First-principles data

| compound | space group | system | method | remark | result |
|---|---|---|---|---|---|
| cubic Cr4 Mg1 Mo1 | F-43m, #216 | - | PET-OMat-S (machine-learned potential) | without LO-TO splitting | highest phonon wavenumber at q = 0 (without LO–TO splitting) 369 cm⁻¹ |
| trigonal Br1 H2 I3 Y2 | P-3m1, #164 | P-3m1-ordered, unlike-pair fraction 5% | r²SCAN+D3(BJ) | - | ΔE relative to the P3m1 ordered structure (20% unlike pairs) -0.100 meV atom⁻¹ |
| orthorhombic Nb2 P3 Ta1 | Immm, #71 | pressurized to 3 GPa | r2SCAN | - | V/N 16.0 Å³ per atom |
| rhombohedral S6 Sn2 V1 | R-3, #148 | - | HSE06+D3(BJ) | doubtful: a missing or small moment may come from starting with too little spin, or none | calculated energy gap 0.00 eV |
| cubic Mg6 O8 Sn1 | Fm-3m, #225 | - | LDA | - | V/N 10.0 Å³ per atom |
| Co4SiGe | Pmn21 | - | SevenNet-0 (machine-learned potential) | - | isotropic shear modulus μ (Hill approximation) 54.01 GPa; Young's modulus (Voigt–Reuss–Hill average) 147.1 GPa; Poisson's ratio from the Hill-averaged bulk and shear moduli 0.362; longitudinal wave speed cL in a polycrystal 5.478 km/s; speed of sound (shear waves, polycrystal) 2.550 km/s; elastic Debye temperature θD 382.0 K |
| Pb4GeSe3Te2 | R-3m | on the lattice of Pb4SnSe3Te2 | PBEsol | doubtful: the gap is so narrow that the bands may be inverted | electron effective mass m* 0.11 m_0 |
| cubic Cr1 Ir7 | Fm-3m, #225 | (111) plane strained biaxially by +1.5% | HSE06 | - | magnetic moment 0.16 μB/atom |
| Ge4S2SeTe | R3m | - | PBEsol | doubtful: it relaxed to a cell whose proportions differ from the given one's by over 8% | V/N 21.5 Å³ per atom |
| orthorhombic O6 P1 Sb1 Zn2 | Cmcm, #63 | - | HSE06 | - | calculated energy gap 4.50 eV |
| tetragonal As1 Np1 S1 | P4/nmm, #129 | (001) plane strained biaxially by +0.5% | PBEsol | - | DOS near EF (about ±0.2 eV) 1.788 states/eV per atom; electron spin polarization in an energy window around EF 84.91 %; largest on-site spin moment 3.544 μ_B; strain energy 0.834 meV atom⁻¹; half-trace of the in-plane stress tensor (compression negative) 1.381 GPa |
| monoclinic Fe1 Ga1 O4 | P21/c, #14 | - | r2SCAN | not the ground state | E_form -1.49 eV per atom |
| cubic Ag15 Cl3 P4 S16 | I-43d, #220 | (110) plane strained biaxially by -1.5% | HSE06 | - | calculated energy gap 2.51 eV |
| monoclinic F2 Mn1 S6 | C2/m, #12 | ferromagnetic order | BEEF-vdW | doubtful: it includes the strain energy of another functional's geometry | E_form -0.69 eV per atom |
| tetragonal Sn1 Ta8 | I4/mmm, #139 | - | HSE06 | - | calculated energy gap 0.00 eV |
| orthorhombic Ag1 Al2 Li1 Se8 Sn2 | Imm2, #44 | +1.5% axial strain in the [001] direction | HSE12s | - | calculated energy gap 0.84 eV |